DFT results

Formula; Symmetry; Method; Mean interband ε2 from 800 to 2500 nm
La₂AuSb₄; P4̄m2, tetragonal; r²SCAN+rVV10; 20
Tm₆Ni₂Sn; Immm, orthorhombic; r²SCAN; 39
Ru₂InSn; P4/mmm, tetragonal; r²SCAN; 6.1
β-IrSn₄; -; r²SCAN; 40
Y₆InSi₂Te₃; C2/m, monoclinic; r²SCAN+rVV10; 18
HfTi₂B₆; P6/mmm, hexagonal; r²SCAN; 35
TiNi₂ZnAl₄; I4/mmm, tetragonal; r²SCAN; 29
ZrCu₄Ge₂; P4₂/mnm, tetragonal; r²SCAN; 35
YZr₅Zn₆; Immm, orthorhombic; r²SCAN; 29
Ca6As2ON; P4/mmm; r²SCAN; 5.5
MgPdAgIn; F4̄3m, cubic; r²SCAN; 5.2
SrCa₂AgN; P4/mmm, tetragonal; r²SCAN+rVV10; 6.3
Ti2MnIr2CuAl2; P-4m2; r²SCAN; 21
TiPd₆Al; P4/mmm, tetragonal; r²SCAN; 37
PdAuAl; P1̄, triclinic; r²SCAN; 33
La₂PtTe; R3m, rhombohedral; r²SCAN+rVV10; 26
Zr₃Ga₅; Cmcm, orthorhombic; r²SCAN; 32
RhIrO₄; I4₁md, tetragonal; r²SCAN; 10
Zr₈C₂N₃; C2/m, monoclinic; r²SCAN; 29
Mg₂HfIn; P4/mmm, tetragonal; r²SCAN; 25
PdZrTe3; P21/m; r²SCAN+rVV10; 22
EuYRh2B2N2; P4mm; r²SCAN; 18
MoRh5Ga4; P4/mmm; r²SCAN; 34
CeNiAl; P6̄2m, hexagonal; r²SCAN; 44
Cu2Ag5; I4/mmm; r²SCAN; 4.2
Ti₅Fe₄Pt; P4/mmm, tetragonal; r²SCAN; 35
Pd3AuBi; P21/m; r²SCAN; 45
niobium triselenide; Cmcm, orthorhombic; r²SCAN+rVV10; 8.6
Li₂AuTl; F4̄3m, cubic; r²SCAN; 19
Zr2Pd2Au; Cmcm; r²SCAN; 33
MgRuSn; P4/nmm, tetragonal; r²SCAN; 26
Sc₄Pd₁₅In; P4/mmm, tetragonal; r²SCAN; 20